Calculated properties

Calculations on a two-dimensional (2D) nanosheet of MnBi2Te4 (180°-twisted bilayer, Te-on-Te stacking) with PBE+rVV10L+U yield an electron affinity of 4.04 eV.
With HSE06+D3(BJ), we obtain for a sheet of GaS an electron affinity of 3.50 eV.
Calculations on a two-dimensional (2D) nanosheet of SbGaSe2S (parallel-stacked bilayer, Se on top of S) with LDA (remark: doubtful) yield an electron affinity of 4.92 eV.
With r2SCAN, we obtain for a two-dimensional (2D) nanosheet of InGaSSe (180°-twisted bilayer, Se-on-In stacking) (remark: doubtful) an electron affinity of 4.79 eV.
With PBE+D3(BJ), we obtain for a two-dimensional (2D) nanosheet of ZrSSe (180°-twisted bilayer, S-on-Se stacking) (remark: doubtful) an electron affinity of 5.36 eV.
Calculations on a sheet of InGaS2 with LDA (remark: doubtful) yield an electron affinity of 4.66 eV.
With PBEsol, we obtain for a two-dimensional (2D) nanosheet of SnSiCS (180°-twisted bilayer, Sn-on-Sn stacking) (remark: doubtful) an electron affinity of 3.77 eV.
With HSE06@PBE, we obtain for a two-dimensional (2D) nanosheet of GaTe (180°-twisted bilayer, Te-on-Ga stacking) an electron affinity of 3.84 eV.
Calculations on a two-dimensional (2D) nanosheet of PtSe2 (bilayer, parallel stacking, Se above subsurface Se) with r²SCAN+rVV10 yield an electron affinity of 4.70 eV.
With MS2, we obtain for a two-dimensional (2D) nanosheet of MoTe2 (180°-twisted bilayer, Te-on-Mo stacking) an electron affinity of 3.97 eV.
With vdW-DF, we obtain for a two-dimensional (2D) nanosheet of WSeTe (2L, θ = 180°, Te-over-hollow registry) (remark: doubtful) an electron affinity of 4.75 eV.
Calculations on a two-dimensional (2D) nanosheet of PbI2 with revPBE+D3 yield an electron affinity of 3.67 eV.
Calculations on a sheet of SnZnSe2 (two layers, parallel, Se over a hollow) with LDA (remark: doubtful) yield an electron affinity of 6.10 eV.
Calculations on a two-dimensional (2D) nanosheet of InSe (180°-twisted bilayer, Se-on-Se stacking) with PBE+D3 yield an electron affinity of 4.50 eV.
Calculations on a two-dimensional (2D) nanosheet of SnSSe (180°-twisted bilayer, Se-on-S stacking) with HSEsol (remark: doubtful) yield an electron affinity of 5.64 eV.
With LDA, we obtain for a two-dimensional (2D) nanosheet of InTe (180°-twisted bilayer, Te-on-In stacking) an electron affinity of 4.16 eV.